Calculated properties

At the HSE06-D3(BJ)//r²SCAN+rVV10 level, the etch reaction SnF4(s) + 3 HCl(g) → SnFCl3(g) + 3 HF(g) of bulk SnF4 (I4/mmm) (remark: only r2SCAN+rVV10 has a lab check's verdict) shows a net reaction energy per atom removed of 0.34 eV.
According to DFT (r2SCAN), a Zn atom (bonded to 3 O; 2.81 Å from the defect) at an O vacancy holding two H (charge +2; as one H on metal and a hydroxyl; the missing O was bonded to 2 Ga and 1 Zn; nearest metals Ga at 2.0 Å, Zn at 2.1 Å, Ga at 2.5 Å, Ga at 3.1 Å and In at 3.4 Å) in InGaZnO4 (amorphous) (remark: such values missed their lab check; a learned potential made the glass) has a ⁶⁷Zn C_Q of 51.9 MHz and a quadrupole asymmetry parameter η of 0.29.
At the ωB97X-D3(BJ) level, gaseous SiF4(PMe3) (name: tetrafluoro(trimethylphosphine)silicon) shows a zero point energy (ZPE) of 3.473 eV.
At the rev-vdW-DF2 level, CCN on Ru(10-15) shows a minimum bond length from adsorbed-species carbon to surface ruthenium of 1.96 Å, a minimum bond length from adsorbed-species nitrogen to surface ruthenium of 2.16 Å, a C–C bond length in the adsorbate of 1.34 Å and a r(C–N) within the adsorbate of 1.25 Å.
At the LAK on r²SCAN geometries level, a Ga atom (bonded to 5 O; to 4 O without the defect; 3.80 Å from the defect) at an O vacancy holding one H (charge +1; as H on metal; the missing O was bonded to 2 In and 1 Ga; nearest metals In at 1.8 Å, In at 2.0 Å, Ga at 2.8 Å, In at 3.6 Å and Ga at 3.7 Å) in indium gallium oxide (amorphous, 1 In per 1 Ga) (remark: such values missed their lab check; a learned potential made the glass; includes a lasting rearrangement of the glass) shows a gallium-71 quadrupolar coupling C_Q of 18.1 MHz.
At the r²SCAN+rVV10 level, Zr(NMe2)4 adsorbed on amorphous Al2O3 with 7.2 F per nm² (coverage 0.45 per nm², intact) (remark: one small patch, and a learned potential made the glass; the surface is metastable, as it has a lower form; a bond of the surface opens) shows a min. d(Zr–F), adsorbate Zr to surface F of 2.30 Å, a min. d(N–Al), adsorbate N to surface Al of 1.94 Å, a largest change in Zr-N bond length on adsorption of 0.295 Å, a largest change in C-N bond length on adsorption of 0.037 Å and a largest change in C-H bond length on adsorption of -0.012 Å.
At the transition-state theory on rev-vdW-DF2//r²SCAN+rVV10 level, tricarbonyl(trimethylenemethane)ruthenium adsorbed on a full inhibitor layer of 2,2,6,6-tetramethyl-3,5-heptanedione (enol) (bound by Hthd → C11H19O2* + ½ H2; 1.3 per nm²) on clean Cu(111) (1.48 nm² supercell, gas pressure 10 Pa) (remark: not checked against measurements; the inhibitors move aside, over an unknown barrier; with estimated vibrations) shows a log10 θ_mol,eq (fractional, non-reactive) at 250 °C of -12.4.
At the r²SCAN+rVV10 on rescaled rev-vdW-DF2 geometries level, Si-terminated IrSi(011) with one Ir atom 0.8 Å below the surface replaced by C (b < a < c setting, C relaxes off-site) (remark: the same calculation in rev-vdW-DF2 missed its lab check on pure metals; reference state: a whole plane shifted sideways, so it may depend on the slab's size) shows a solute segregation energy (zero at the corresponding site 3.5 Å deep, negative where this site is more stable) of -0.14 eV.
At the r²SCAN + T-matrix and Boltzmann transport level, Ru on a lattice site in carbon (No. 227) (charge-neutral) (remark: this method missed its lab check) shows a n_defect for a 10% reduction in κ_L at 300 K of 1.4e+18 per cm³ and a n_defect for a 50% reduction in κ_L at 300 K of 2.2e+19 per cm³.
At the DFT (PBEsol) level, randomly distributed substitutional Pt on Al sites in PtAl (No. 198) (concentration 12% on the aluminum sublattice, 6.2 per 100 sites overall) shows a typical nearest-neighbour Al–Al separation of 2.97 Å, a typical distance d(Al–Pt) to the closest Pt atom of 2.54 Å and a typical nearest-neighbour Pt–Pt separation of 2.75 Å.
According to DFT (r2SCAN), an O atom (bonded to 2 In and 2 Ga; 3.53 Å from the defect) at interstitial H (charge +1; as a hydroxyl; nearest metals Ga at 2.3 Å, In at 2.5 Å, Ga at 2.7 Å, Ga at 2.8 Å and In at 3.1 Å) in amorphous In-Ga oxide (In:Ga = 1:2) (remark: not checked against measurements; a learned potential made the glass; without the cell's charged background, about 0.2 eV higher per unit of positive charge; with the core hole its sign may differ) has an initial-state chemical shift of the O 1s binding energy from its mean in the defect-free film of 0.61 eV and a defect-induced initial-state shift in the O 1s binding energy of the same atom of 0.13 eV.
According to harmonic transition-state theory on RPBE//rev-vdW-DF2, CH3CH2CH2CH* → CH3CH2CH2C* + H* on Co(0001) has a log10 of the forward rate constant in s⁻¹ at 200 °C of 13.0, a log10 of the forward rate constant in s⁻¹ at 300 °C of 13.1, a log10 of the forward rate constant in s⁻¹ at 400 °C of 13.1 and a log₁₀(k_−1/s⁻¹), reverse step, per site with θ = 1 for each reacting adsorbate, T = 300 °C of 8.4.